bare AlN(10-10), surface Al atom (bonded to 3 N, and to I of the adsorbate; level with the adsorbate-free surface's top heavy atom) beside reacted SiH2I2 (split into H2ISi (on Al and N) and I (on Al)), coverage 1.08 per nm² by r2SCAN on r2SCAN+rVV10 geometries (remark: other products may be lower) => Bader charge on Al in the ground state 2.37 e, QTAIM charge of Al in the presence of the core hole, including the hole's charge 2.39 e
bare GaAs(110), Al atom (in C2H6Al; bonded to 2 C, and to 2 As of the surface) of the adsorbed product of the step AlMe3 → AlMe2* + Me*, coverage 0.74 per nm² by r2SCAN on r2SCAN+rVV10 geometries (remark: the product may have lower forms) => Bader charge on Al in the ground state 2.17 e, QTAIM charge of Al in the presence of the core hole, including the hole's charge 1.73 e, screening electrons gained by the adsorbate with the core hole (Bader count, which overstates charge transfer) 0.93